Calculations on Pd (Fm-3m) (under (111)[-1-12] shear, all other stress components relaxed) with DFT (r2SCAN) (remark: a lower, probably false magnetic state was set aside) yield a volume change (at 1.4% shear strain) of 0.0 %, a volume change (at 3.5% shear strain) of 0.0 % and a volume change (at 7% shear strain) of 0.2 %. Calculations on a Ga atom (neighbours O at 1.81, 1.84 and 1.85 Å; H at 1.69 Å; nearest metal Zn at 2.87 Å; 1.69 Å from the defect) at an O vacancy with one H 3.4 Å away (charge -1; as H on metal; the missing O was bonded to 1 Ga and 3 Zn; the metals nearest to the vacant site are Zn at 1.5 Å, Ga at 1.6 Å, Zn at 2.8 Å, Zn at 3.3 Å and Zn at 3.4 Å) in amorphous In-Ga-Zn-O (In:Ga:Zn = 1:1:2) with LAK on r2SCAN geometries (remark: such values missed their lab check; a learned potential made the glass; metals trap two of the electrons, and in HSE06 such forms are almost never as stable as charge +1; the sign means little, as η is near 1) yield a quadrupole coupling C_Q of ⁷¹Ga of -16.0 MHz and a field-gradient asymmetry η of 0.90. With LAK on r2SCAN geometries, we obtain for an O atom (bonded to 4 Zn at 1.91 to 2.17 Å) in amorphous oxide of Ga and Zn in the atomic ratio 1:2 (defect-free, melt-quenched sample 3) (remark: such values missed their lab check; a learned potential made the glass) a quadrupole coupling C_Q of ¹⁷O of 1.36 MHz. With DD-r2SCAN, we obtain for a F-on-O substitution (F_O) in HfSiO₄ (I4₁/amd) (total magnetic moment 0 μB for q = +1 and 1 μB for q = 0) (remark: one charge is never the lowest (negative U)) a mass-weighted displacement ΔQ between the charge states (+1/0) of 4.90 amu^½ Å and a largest displacement of an atom between the charge states (+1/0) of 0.71 Å. With CCSD(T)//ωB97X-D3(BJ), we obtain for the protonolysis reaction Ta(NH₂)₃Cl₂(g) + NH₃(g) → Ta(NH₂)₄Cl(g) + HCl(g) (remark: the same calculation in ωB97M-V missed its lab check on transition metals' reaction enthalpies) a reaction enthalpy at 298 K of 65.5 kJ/mol. Calculations on randomly placed Ru atoms on Al sites in Al3Sc (Pm-3m) (12.0 per 100 lattice sites, or 16% of the Al sites) with r2SCAN on PBEsol geometries yield a rough share of the projected density of states at the Fermi level (on Sc) of 39 %, a rough share of the projected density of states at the Fermi level (on Al) of 17 % and a rough share of the projected density of states at the Fermi level (on Ru) of 44 %. With LAK on r2SCAN geometries, we obtain for an O atom (bonded to 3 Ga; 3.70 Å from the defect) at interstitial H (charge -1; as a hydroxyl; nearest metals Ga at 2.4 Å, Ga at 2.6 Å, Ga at 2.6 Å, Ga at 2.7 Å and Ga at 2.8 Å) in amorphous-phase Ga₂O₃ (remark: such values missed their lab check; a learned potential made the glass; metals trap two of the electrons; includes a lasting rearrangement of the glass) a quadrupole coupling C_Q of ¹⁷O of 7.19 MHz. With DFT (r2SCAN), we obtain for an O atom (bonded to 3 In and 1 Ga; 3.96 Å from the defect) at an O vacancy holding one H (charge -1; as H on metal; the missing O was bonded to 3 In; nearest metals In at 1.9 Å, In at 2.0 Å, In at 2.4 Å, In at 3.0 Å and Ga at 3.5 Å) in amorphous In-Ga-Zn oxide (In:Ga:Zn = 3:2:1) (remark: not checked against measurements; a learned potential made the glass; metals trap two of the electrons, and in HSE06 such forms are almost never as stable as charge +1; without the cell's charged background, about 0.2 eV higher per unit of positive charge; with the core hole its sign may differ) an initial-state O 1s binding-energy shift (relative to its element's mean in the defect-free film) of -0.09 eV and an initial-state O 1s binding-energy shift (relative to the same atom without the defect) of 0.02 eV. With harmonic transition-state theory on optB88-vdW//rev-vdW-DF2, we obtain for the reaction of 1,5-COD* with O* forming cyclo[CH₂CH₂CHCHCH₂CHCHCH]* and OH* at Ir(100) (cod: 1,5-cyclooctadiene) (remark: the same calculation in rev-vdW-DF2 missed its lab check on barriers) a log10 of the forward rate constant in s⁻¹ (200 °C, per site at unit coverages) of 3.1, a log10 of the forward rate constant in s⁻¹ (300 °C, per site at unit coverages) of 4.7, a log10 of the forward rate constant in s⁻¹ (400 °C, per site at unit coverages) of 5.9 and a log10 of the backward rate constant in s⁻¹ (300 °C, per site at unit coverages) of -0.6. Calculations on AlN in the flat-layer P6_3/mmc-type hexagonal structure (planarity imposed), with B on 8.33% and Gd on 8.33% of cation sites (cell and ions relaxed to zero stress, single Al₄₀B₄Gd₄N₄₈ SQS cell) with DFT (PBEsol) (remark: not checked against measurements) yield an energy relative to the wurtzite phase of 246.6 meV per formula unit. Calculations on an interstitial W in 42% H a-SiC:H (q = +1, ensemble mean over amorphous models, lowest-energy site in each) with DFT (r2SCAN) (remark: the glass is a bond-switching model; an electronic state is unsure) yield a net spin moment of 1 μB. With r2SCAN+rVV10, we obtain for a shorted Hf₀.₅Zr₀.₅O₂-based FeCAP (Pca21 phase, (111) orientation) with Pt(111) electrodes (6 cation planes thick, ordered alloy, fcc Pt strained to fit the film, abrupt single-domain model, polarization counted from cubic fluorite, polarized from bottom to top, with one O vacancy just above cation plane 5 from the bottom (by its place in the cubic fluorite), on a site that is fourfold in the bulk, one per 45 Å², neutral cell) (remark: not checked against measurements; an electrode reconstructed) a distance from the emptied site to the nearest Zr (after relaxation) of 2.24 Å, a distance from the emptied site to the nearest O (after relaxation) of 2.00 Å and a distance from the emptied site to the nearest Hf (after relaxation) of 2.22 Å. With DFT (r2SCAN), we obtain for Si₃N₄ (P31c) (α-Si₃N₄-type, tension along [10-10] under uniaxial stress) a transverse strain (along [1-210], at 1% tensile strain) of -0.3 %, a transverse strain (along [1-210], at 2.5% tensile strain) of -0.7 %, a transverse strain (along [1-210], at 5% tensile strain) of -1.3 %, a transverse strain (along [1-210], at 7.5% tensile strain) of -1.8 %, a transverse strain (along [1-210], at 10% tensile strain) of -2.3 % and a transverse strain (along [1-210], at 12.5% tensile strain) of -2.7 %. With r2SCAN-D4//ωB97X-D3(BJ), we obtain for the gas-phase ligand exchange Ta(N(CH3)2)5 + AlH(CH3)2 → TaH(N(CH3)2)4 + Al(N(CH3)2)(CH3)2 (remark: not checked against measurements) a transition-state enthalpy at 298 K (relative to the separated reactants, singlet path, step 2 of 2) of -118.0 kJ/mol. Calculations on the TS geometry for migration of atomic oxygen into the CoSi₂(110) surface terminated by both Co and Si (Γ_O = 9.9 nm⁻² (8 atoms per cell), only the most weakly bound adatom displaced, between the most stable site 0–2.15 Å deep and the most stable site 2.15–4.3 Å deep) with rev-vdW-DF2 yield a height of O above the clean surface's top atoms of -1.64 Å, a distance from O to the nearest Si of 1.70 Å, a distance from O to the nearest Co of 1.93 Å, a distance from O to the nearest other O of the layer of 2.80 Å and a Bader charge of O of -1.42 e. Calculations on C on As's site at the As core of the 30° Shockley partial in AlAs (F-43m) (Burgers vector 1/6⟨112⟩, line along ⟨110⟩, glide plane (111), core structure: glide set, with its core atoms paired along the line, one defect per 16.1 Å of line) with HSE06 on r2SCAN geometries (remark: the same calculation in r2SCAN missed its lab check in Si; includes the potential of a charged line, which depends on the cell) yield a binding energy to the dislocation (positive if they attract, charge -1) of 0.63 eV. With PBEsol on r2SCAN geometries, we obtain for Au migration by the vacancy mechanism in NiSi2 (Fm-3m) (on Si's site, paired with a vacancy of Si) (remark: the same calculation in r2SCAN missed its lab check) an activation energy of diffusion at a fixed vacancy concentration of 1.58 eV. Calculations on a Ga atom (neighbours O at 1.84, 1.85 and 1.86 Å; H at 1.62 Å; nearest metal Zn at 2.95 Å; 1.62 Å from the defect) at an O vacancy holding one H (charge +1; as H on metal; the missing O was bonded to 1 In, 1 Ga and 1 Zn; nearest metals Ga at 1.9 Å, Zn at 2.2 Å, Zn at 2.7 Å, In at 3.0 Å and Ga at 3.7 Å) in amorphous In-Ga-Zn-O (In:Ga:Zn = 2:1:2) with DFT (r2SCAN) (remark: not checked against measurements; a learned potential made the glass; without the cell's charged background, about 0.2 eV higher per unit of positive charge; with the core hole its sign may differ) yield an initial-state Ga 1s binding-energy shift (relative to its element's mean in the defect-free film) of 0.51 eV and an initial-state Ga 1s binding-energy shift (relative to the same atom without the defect) of 0.41 eV. With PBE0-D3(BJ)/SMD//B3LYP-D4, we obtain for the breaking of the silicon-silicon bond in SiH(SiH₃)₂-SiH₃ (a molecular model of silicon) by the F⁻ ion in water (plus 2 explicit H2O, etchant conc. 1 M, proceeding directly with no adduct on a path other than the lowest found) (remark: this method missed its lab check; rough, as a constrained structure stands in for a saddle) a Gibbs energy barrier at 25 °C (largest rise from the reactants or any minimum reached first) of 111.5 kJ/mol. With r2SCAN+rVV10, we obtain for a shorted FeCAP made of (001)-oriented Pca21 ZrO₂ and W(110) electrodes (8 cation monolayers, bcc W strained onto the film, atomically abrupt single-domain film, P referred to the centrosymmetric cubic fluorite structure, at the upper interface 1/2 O removed and 1/2 F added per outermost cation, P pointing to the upper interface) (remark: not checked against measurements) an out-of-plane polarization in the film's middle as a share of the bulk's of 98 %. With DFT (r2SCAN), we obtain for a Zn atom (neighbours O at 1.91, 1.95 and 2.04 Å; H at 1.60 Å; nearest metal In at 2.86 Å; 1.6 Å from the defect) at an O vacancy holding one H (charge -1; as H on metal; the missing O was bonded to 3 In and 1 Zn; nearest metals Zn at 1.7 Å, In at 1.9 Å, In at 2.7 Å, Zn at 3.1 Å and In at 3.2 Å) in amorphous In-Ga-Zn-O (In:Ga:Zn = 5:1:6) (remark: such values missed their lab check; a learned potential made the glass; metals trap two of the electrons, and in HSE06 such forms are almost never as stable as charge +1) a quadrupole coupling C_Q of ⁶⁷Zn of 18.9 MHz and a field-gradient asymmetry η of 0.39. With DD-PBE0 on HSE06 geometries, we obtain for a Na-on-Al substitution (Na_Al) in wurtzite AlN (P6₃mc) (charge -1, spin 1/2, about Cs symmetry, nucleus: Al with 4 N at 1.87 to 1.91 Å, 1.91 Å from the atom with the most spin) (remark: the isotropic part lacks core polarization) an isotropic ²⁷Al hyperfine coupling a of -23.8 MHz and an axial ²⁷Al hyperfine coupling b (A∥ = a + 2b) of 1.05 MHz. Calculations on Si–Si bond scission by HF₂⁻ in water for the silicon model cluster Si(OH)₃–Si(SiH₃)₃ (1 M etchant, 3 more waters treated explicitly, associative channel) with r2SCAN-D4/SMD//B3LYP-D4 (remark: this method missed its lab check) yield a Gibbs energy of the reactant complex relative to the separated reactants (25 °C) of 1.0 kJ/mol, a Gibbs energy of the first transition state relative to the separated reactants (Si-F forms, 25 °C) of 42.1 kJ/mol, a Gibbs energy of the first intermediate relative to the separated reactants (adduct, 25 °C) of 18.2 kJ/mol, a Gibbs energy of the second transition state relative to the separated reactants (Si-Si breaks, 25 °C) of 28.4 kJ/mol, a Gibbs energy of the second intermediate relative to the separated reactants (with the bond broken and a new group on the center, 25 °C) of -7.8 kJ/mol and a Gibbs energy of the third transition state relative to the separated reactants (3 H transfers, 25 °C) of -7.4 kJ/mol. With ωB97M-V//ωB97X-D3(BJ), we obtain for gaseous Cu(dmae)2 (name: bis(2-dimethylaminoethoxo)copper) (remark: not checked against measurements) an adiabatic ionization energy of 6.78 eV and an adiabatic electron affinity (the anion is rearranged) of 0.92 eV.